Computed values

formula, space group, system, theory, result
Mg2Pt5Ge, Pbam, (201) slab, r2SCAN, surface energy 1.49 J/m2
Ruddlesden-Popper Sr3Mo2O7, -, -, r2SCAN, elongation of the equilibrium shape 1; flatness of the equilibrium shape 1.297; share of the equilibrium shape on its main form of face 38 %; mean surface energy of the equilibrium shape 1.10 J/m²; formation energy of a 5 nm particle -2.576 eV per atom; sphericity of the equilibrium shape 0.89
rhombohedral Y2Ni7, -, -, r2SCAN, bulk modulus 150 GPa
Zr2Ir3Si5, Ibam, -, r2SCAN, shear modulus 80 GPa; Young's modulus 212 GPa
Cu2ZrSeS2, C2/m, -, r2SCAN, net moment 0.00 μB/atom
AcAlO3, Pm-3m, -, r²SCAN+rVV10, mean electron mass 0.45 m_e
Ti4Zn3Al, Pmmm, -, r2SCAN, energy of formation -0.31 eV/atom
Sc2V4O9, C2/c, -, r²SCAN+U, density 4.54 g/cm³
AgAsS, Pnma, -, r²SCAN+rVV10, volume 23.0 Å³/atom
La5RuTe4, I4/m, (001) slab, r²SCAN+rVV10, work function 3.21 eV
Li2MgZn, F-43m, -, r2SCAN, shear modulus 19 GPa; Young's modulus 48 GPa
Ca3Mn2Ir2O12, P1, (001) surface, r2SCAN, surface energy 1.08 J/m2